Simulation summary

r2SCAN gives Sc3NiPd2Sn3 (P-62m) a bare intraband plasma frequency ħω_p of 3.07 eV, a minimum unscreened plasma energy over polarizations of 1.35 eV, an energy of the lowest plasmon mode of 13.92 eV, a fraction of incident sunlight absorbed by an opaque specimen of 45 %, a VLT (10 nm film) of 21 % and an energy width ΔE of the hyperbolic window of 0.19 eV.

r2SCAN+U shifted to the HSE06 gap gives SrZnNiF6 (P-31c) a static refractive index n(0) of 1.48, a high-frequency dielectric constant of 2.18, a refractive index at 589 nm of 1.48, a static electronic birefringence of 0.008, a birefringence (λ = 589 nm) of 0.008 and an Abbe number (νd) of 81.